* monoclinic ZrO2 (P21/c), Nb on Zr's site next to a vacancy of O, charge 0, spin 1/2, on the O site with 4 Zr at a mean 2.21 Å, about C1 symmetry, nucleus: Zr with 6 O at 2.04 to 2.25 Å, 3.46 Å from the atom with the most spin: r2SCAN on HSE06 geometries (remark: not checked against measurements) quadrupole coupling eQVzz/h of ⁹¹Zr -42.4 MHz
* HZO (Pc, No. 7), hydrogen at an interstitial site adjacent to scandium incorporated on the hafnium sublattice (H$_{\mathrm{i}}$–Sc$_{\mathrm{Hf}}$), polar orthorhombic phase, Hf and Zr in alternate (001) planes, charge -1, spin 1/2, about C1 symmetry, nucleus: Zr with 7 O at 2.04 to 2.29 Å, 3.55 Å from the atom with the most spin: r2SCAN on HSE06 geometries (remark: not checked against measurements; this charge is never the stable one) quadrupole coupling eQVzz/h of ⁹¹Zr 20.4 MHz